Simulation summary

PW6B95-D3(BJ)//ωB97X-D3(BJ) run on the gas-phase reaction HfI4 + cyclo[OSiH2OSiH2OSiH2] → Hf(OSiH2OSiH2OSiH2I)I3, second reactant: a molecular model of a siloxane ring of three Si; surface modeled: silica (remark: not checked against measurements; the new group bends back onto the metal, which a surface may not allow; the bond is only partly broken in the product) finished: heat of reaction ΔH at 298 K = -26.5 kJ mol⁻¹